DFT results

| Formula | Symmetry | System | Theory | Atomic volume [Å³/atom] |
|---|---|---|---|---|
| MnCo5Pd2 | I4/mmm | - | r²SCAN+rVV10 | 12.3 |
| ordered Sn0.25Si0.75 | P-4m2 | at 1 GPa | GFN1-xTB (tight binding) | 23.8 |